DFT results

Cu2PSe3 (Pnnm, #58) by r2SCAN+rVV10 => mean surface energy of the equilibrium shape 0.29 J/m², share of the equilibrium shape on its main form of face 69 %, flatness of the equilibrium shape 1.37, elongation of the equilibrium shape 1.92, sphericity of the equilibrium shape 0.81, formation energy of a 5 nm particle -0.112 eV per atom
La31Cr (Pm-3m) by PBEsol => shear modulus 17 GPa, Young's modulus 42 GPa
AuGeTe (Pmn21, #31) by r2SCAN => shear modulus 12 GPa, Young's modulus 32 GPa
CaNbO4 (P-1) by HSE06 => calculated band gap 4.7 eV
ordered ZnTe0.75Se0.25 (P-43m, #215) by r2SCAN => density 5.55 g/cm³, energy above competing phases 18 meV/atom, cohesive energy 2.52 eV/atom
CaCu4Ag (Cmmm, #65) by r2SCAN => volume 16 Å³/atom
Bi3SbTe6 (R-3m, #166) by the study of doping limits (r2SCAN+rVV10, against HSE06's band edges) => n-type doping limit below the conduction-band bottom 0.00 eV, p-type doping limit above the valence-band top -0.26 eV
β-MgPd3 (Pm-3m, #221), (221)-oriented surface by r2SCAN => surface energy 1.5 J/m2
Rb3In2Sb3 (Cmcm, #63) by r2SCAN => energy of formation -0.5 eV/atom
Zr7Ta8WC16 (P-1, #2) by r2SCAN => bulk modulus 290 GPa
Rb2LiGaF6 (R-3m, #166) by r2SCAN => density 4.30 g/cm³, energy above competing phases -18 meV/atom, cohesive energy 4.22 eV/atom
rosiaite-type calcium metaantimonate by r2SCAN => bulk modulus 110 GPa
ScZr3 (P63/mmc) by LDA => bulk modulus 94 GPa
Co4Ni3 (R-3m) by r2SCAN => shear modulus 104 GPa, Young's modulus 271 GPa
LiCuGa2Te4 (I-4, #82) by DD-r2SCANH with spin-orbit coupling => excess of the least direct gap over the band gap by DD-r2SCANH 0.06 eV
Ba2ErBiO6 (C2/m, #12), tin on the bismuth site by the study of a defect (r2SCAN, against HSE06's band edges) => defect's formation energy in mid-gap, under the growth that favours it 0.08 eV
calcite-type gallium borate (R-3c, #167), (10-14)-oriented surface by HSE06, as a correction to r2SCAN+rVV10 => ionisation energy by HSE06 9.35 eV, electron affinity by HSE06 at the most stable face 2.99 eV
HgPt2S3 (R-3m, #166) by HSE06 => calculated band gap 0.1 eV
bismuth nitride (Fm-3m, #225) by r2SCAN => volume 17 Å³/atom
Sr2CuAl7 (P-4m2) by r2SCAN => energy of formation -0.3 eV/atom
Ga7AlP8 (F-43m) by an optimally tuned hybrid with spin-orbit coupling => calculated band gap 2.4 eV
Y15PdAu16 (Fm-3m), (110) surface by r2SCAN => surface energy 1.0 J/m2
Ca10AlTi8TaSi10O50 (P-1, #2) by r2SCAN => shear modulus 74 GPa, Young's modulus 188 GPa
ZnSnF4 (P-1), (1-10) surface by r2SCAN+rVV10 => surface energy 0.5 J/m2